| Formula | Space group | Case | Theory | Remark | Result |
|---|---|---|---|---|---|
| V_N–H complex near the Al$_2$O$_3$/GaN(0001) interface | - | 6.2 Å deep in GaN, interface 2, N-face (000$\bar{1}$) GaN/Al$_2$O$_3$ | TASK | one site in one model; a metastable level in HSE06; the same calculation in HSE06 missed its lab check | transition level above valence band of GaN (+1/0) 1.47 eV |
| clean (001)-oriented monoclinic HfO$_2$ surface | - | C atom (in C4H13N2Si; bonded to 3 H and N; one of 4 alike) of reacted SiH(NMe2)3 (split into C4H13N2Si (on Hf and O) and C2H6N (on Hf)), adsorption density 0.95 nm⁻² | r²SCAN on r²SCAN+rVV10 geometries | the surface is metastable, as it has a lower form; other products may be lower | Bader charge of C (ground state) 0.48 e; Bader charge of C (with the core hole, counting its charge) -0.75 e; adsorbate's gain of Bader electrons with the core hole (which overstates the charge transfer) 0.14; range of the initial-state C 1s shifts over the like atoms (highest less lowest) 0.46 eV |
| adsorbed CH$_3$ on Ru(0001) bearing 1.3 preadsorbed 2,3-dimethylbutadiene (dmbd) molecules per nm² | - | 1.59 nm² cell, dmbd: 2,3-dimethylbutadiene | RPBE//rev-vdW-DF2 | the same calculation in rev-vdW-DF2 missed its lab check on clean surfaces | adsorption energy (negative if bound) -1.63 eV |
| surface reaction SiHI$_3$(a) → SiI$_3$(a) + H(a) on the Si termination of HfSi(210) (unit cell axes b < c < a) | - | - | RPBE//rev-vdW-DF2 | not checked against measurements; an adsorbate has partly split | reaction energy (each species adsorbed separately) -0.42 eV |
| cubic Y$_2$O$_3$ | - | zirconium–oxygen complex (Zr$_\text{Y}$–O$_\text{i}$), charge +1, on the Y site with 6 O at 2.25 to 2.33 Å, atom: O with 1 O at 1.48 Å, 1 Zr at 2.14 Å and 2 Y at 2.28 to 2.45 Å, part of the defect | r2SCAN | - | Bader charge of O (ground state) -0.74 e; change in the Bader charge of O (from the perfect crystal) 0.73 e |
| gas-phase dissociative ionization e⁻ + CoFCl(tmeda) → CoCl(tmeda) + F⁺ + 2 e⁻ | - | tmeda: tetramethylethylenediamine | ωB97M-V//ωB97X-D3(BJ) | not checked against measurements | thermochemical threshold energy at 0 K 22.58 eV |
| amorphous indium gallium oxide with an atomic In:Ga ratio of 1:2 | - | O atom (bonded to 3 In and 1 Ga; 3.94 Å from the defect) at an O vacancy (charge +2; the missing O was bonded to 2 In and 1 Ga; nearest metals Ga at 2.1 Å, In at 2.2 Å, In at 2.4 Å, Ga at 2.9 Å and Ga at 3.4 Å) | r2SCAN | such values missed their lab check; a learned potential made the glass; the sign means little, as η is near 1 | quadrupole coupling C_Q of ¹⁷O 1.55 MHz; field-gradient asymmetry η 0.90 |
| quartz (SiO$_2$) | P3$_2$21 | hafnium–sulfur complex (Hf$_\text{Si}$–S$_\text{O}$), charge -1, spin 1/2, about C1 symmetry, nucleus: Si with 4 O at 1.60 to 1.62 Å, 4.89 Å from the atom with the most spin | HSE06 | this charge is never the stable one; the isotropic part lacks core polarization | principal ²⁹Si hyperfine value (smallest in size) -37.7 MHz; principal ²⁹Si hyperfine value (middle in size) -37.7 MHz; principal ²⁹Si hyperfine value (largest in size) -42.9 MHz |
| amorphous In-Ga oxide (In:Ga = 2:1) | - | O atom (bonded to 3 In and 1 Ga; 2.53 Å from the defect) at an O vacancy holding one H (charge +1; as H on metal; the missing O was bonded to 4 In; nearest metals In at 2.0 Å, In at 2.3 Å, In at 2.4 Å, In at 2.5 Å and In at 3.3 Å) | HSE06 on r²SCAN geometries | such values missed their lab check; a learned potential made the glass; includes a lasting rearrangement of the glass | quadrupole coupling C_Q of ¹⁷O -2.32 MHz |
| amorphous indium zinc oxide with an atomic In:Zn ratio of 1:5 | - | O atom (neighbours Zn at 1.94 Å (which has 3 O), Zn at 1.98 Å (4 O), Zn at 2.05 Å (4 O), Zn at 2.25 Å (3 O); 2.91 Å from the defect) at an O vacancy (charge 0; the missing O was bonded to 1 In and 3 Zn; nearest metals Zn at 1.5 Å, Zn at 2.0 Å, Zn at 2.4 Å, In at 2.5 Å and Zn at 3.1 Å) | LAK ΔSCF on r²SCAN geometries | not checked against measurements; a learned potential made the glass | core-level O 1s binding-energy shift (relative to its element's mean in the defect-free film) -0.39 eV |
| GaN | - | iron–indium complex (Fe$_\text{Ga}$–In$_\text{Ga}$), charge +1, spin 2, about Cs symmetry, nucleus: Ga with 4 N at 1.93 to 1.99 Å, 3.24 Å from the atom with the most spin, mean of 2 alike | PBEsol on HSE06 geometries | the isotropic part lacks core polarization | isotropic ⁶⁹Ga hyperfine coupling a 11.3 MHz; axial ⁶⁹Ga hyperfine coupling b (A∥ = a + 2b) 1.31 MHz |
| amorphous gallium zinc oxide with an atomic Ga:Zn ratio of 1:5 | - | Zn atom (with a share of the trapped electrons; neighbours O at 1.94, 2.10 and 2.14 Å; nearest metal Zn at 2.42 Å; 1.59 Å from the defect) at an O vacancy (charge 0; the missing O was bonded to 1 Ga and 2 Zn; nearest metals Zn at 1.6 Å, Zn at 1.6 Å, Ga at 2.4 Å, Zn at 2.7 Å and Zn at 2.8 Å) | r²SCAN ΔSCF | not checked against measurements; a learned potential made the glass | core-level Zn 2p binding-energy shift (relative to its element's mean in the defect-free film) -0.28 eV |